DFT results

When the hexagonal Y3GaN2(10-10) surface (P6_3/mmc) is calculated with LDA, the surface energy per unit area is 1.20 J m-2.

When Ba2Hf3O8 (C2/m) is calculated with DD-RSH-CAM with spin-orbit coupling, the calculated E_g^dir − E_g (DD-RSH-CAM) is 0.10 eV.

When the (001) surface of K2SnTe3 (Cmce) is calculated with r2SCAN+rVV10, the surface energy per unit area is 0.30 J m-2.

When the silicon interstitial in rhombohedral BaNi12B6 (R-3m) is calculated with r²SCAN (remark: with one B atom pushed out of its site, with the framework broken), the binding energy (BE) of one additional Si atom is -0.51 eV.